According to PBEsol (partly with r2SCAN force constants) + T-matrix and Boltzmann transport, Ta at the Ga position in beta-gallium oxide (q = +2 defect on the Ga(oct) site, excl. free-carrier scattering, directional avg.) (remark: the same calculation in r2SCAN missed its lab check on dopants that give free carriers; the defect's scattering is probably a little low) has a lattice contribution to the thermal conductivity at 300 K with 1 × 10¹⁷ defects per cm³ of 17.0 W m-1 K-1, a lattice thermal conductivity at 300 K for a defect concentration of 1 × 10¹⁸ cm⁻³ of 16.9 W m-1 K-1, a phonon contribution to the thermal conductivity at 300 K with 1 × 10¹⁹ defects per cm³ of 16.1 W m-1 K-1, a phonon thermal conductivity at 300 K and a defect density of 1 × 10²⁰ cm⁻³ of 12.4 W m-1 K-1 and a phonon thermal conductivity at 300 K and a defect density of 1 × 10²¹ cm⁻³ of 6.47 W m-1 K-1.